Simulation summary

We ran r2SCAN on rhombohedral MgAg₅ [R32, no. 155] and found that its electron occupation of the 4d subshell per silver atom is 9.9 and its barycentre of the filled part of the Ag 4d band referenced to the Fermi energy is -4.93 eV.
We ran r²SCAN+rVV10 on orthorhombic K₂CuVS₄ [Fddd, no. 70] and found that its electron occupation of the 3p subshell per potassium atom is 6.0, its DOS-weighted average of E − E_VBM over occupied K 3p states is -13.43 eV, its electron occupation of the 3d subshell per copper atom is 9.6, its DOS-weighted average of E − E_VBM over occupied Cu 3d states is -2.21 eV, its electron occupation of the 3d subshell per vanadium atom is 3.8 and its DOS-weighted average of E − E_VBM over occupied V 3d states is -2.73 eV.
We ran r²SCAN+rVV10 on C13H8AgF3N2O3S2 [P-1] and found that its electron occupation of the 4d subshell per silver atom is 9.8, its DOS-weighted average of E − E_VBM over occupied Ag 4d states is -1.69 eV, its electron occupation of the 2p subshell per carbon atom is 2.7, its DOS-weighted average of E − E_VBM over occupied C 2p states is -5.37 eV, its electron occupation of the 2p subshell per oxygen atom is 4.8 and its DOS-weighted average of E − E_VBM over occupied O 2p states is -3.63 eV.
When monoclinic zirconium tetrafluoride (ZrF₄) [P2₁/c, no. 14] is calculated with r2SCAN, the electron occupation of the 4d subshell per zirconium atom is 1.4, the DOS-weighted average of E − E_VBM over occupied Zr 4d states is -3.11 eV, the electron occupation of the 2p subshell per fluorine atom is 5.5 and the DOS-weighted average of E − E_VBM over occupied F 2p states is -1.74 eV.
We ran r²SCAN+rVV10 on C15H13F2NO4 [P-1] and found that its electron occupation of the 2p subshell per carbon atom is 2.6, its DOS-weighted average of E − E_VBM over occupied C 2p states is -5.00 eV, its electron occupation of the 1s subshell per hydrogen atom is 0.7, its DOS-weighted average of E − E_VBM over occupied H 1s states is -5.22 eV, its electron occupation of the 2p subshell per oxygen atom is 4.4 and its DOS-weighted average of E − E_VBM over occupied O 2p states is -4.08 eV.
We ran r2SCAN on PbBeSiO4 [Cm] and found that its electron occupation of the 6s subshell per lead atom is 1.8, its DOS-weighted average of E − E_VBM over occupied Pb 6s states is -4.95 eV, its electron occupation of the 6p subshell per lead atom is 0.8, its DOS-weighted average of E − E_VBM over occupied Pb 6p states is -2.78 eV, its electron occupation of the 3p subshell per silicon atom is 0.9 and its DOS-weighted average of E − E_VBM over occupied Si 3p states is -4.37 eV.
We ran r²SCAN+rVV10 on C7H4BrF2NO [P212121] and found that its electron occupation of the 2p subshell per carbon atom is 2.5, its DOS-weighted average of E − E_VBM over occupied C 2p states is -5.27 eV, its electron occupation of the 1s subshell per hydrogen atom is 0.7, its DOS-weighted average of E − E_VBM over occupied H 1s states is -6.44 eV, its electron occupation of the 2p subshell per oxygen atom is 4.7 and its DOS-weighted average of E − E_VBM over occupied O 2p states is -3.11 eV.
We ran r2SCAN on tetragonal CrFe₂Co [P4/mmm, no. 123] and found that its electron occupation of the 3d subshell per chromium atom is 5.0, its barycentre of the filled part of the Cr 3d band referenced to the Fermi energy is -2.77 eV, its electron occupation of the 3d subshell per iron atom is 6.7, its barycentre of the filled part of the Fe 3d band referenced to the Fermi energy is -2.90 eV, its electron occupation of the 3d subshell per cobalt atom is 7.9 and its barycentre of the filled part of the Co 3d band referenced to the Fermi energy is -2.27 eV.
When NaTl3Th2Se6 [C2/m] is calculated with r²SCAN+rVV10, the electron occupation of the 4p subshell per selenium atom is 4.6 and the DOS-weighted average of E − E_VBM over occupied Se 4p states is -2.08 eV.
When triclinic C₆H₁₂N₅NaO₅ [P1̄, no. 2] is calculated with r²SCAN+rVV10, the electron occupation of the 1s subshell per hydrogen atom is 0.5 and the DOS-weighted average of E − E_VBM over occupied H 1s states is -6.65 eV.
We ran r2SCAN on tetragonal Ir₂CoGa [P4/mmm, no. 123] and found that its electron occupation of the 5d subshell per iridium atom is 8.1, its barycentre of the filled part of the Ir 5d band referenced to the Fermi energy is -3.30 eV, its electron occupation of the 3d subshell per cobalt atom is 7.5, its barycentre of the filled part of the Co 3d band referenced to the Fermi energy is -2.94 eV, its electron occupation of the 4s subshell per gallium atom is 1.0 and its barycentre of the filled part of the Ga 4s band referenced to the Fermi energy is -8.35 eV.
We ran r2SCAN on hexagonal Ta₂IrGa₃ [P6₃/mmc, no. 194] and found that its electron occupation of the 4p subshell per gallium atom is 2.3 and its barycentre of the filled part of the Ga 4p band referenced to the Fermi energy is -4.67 eV.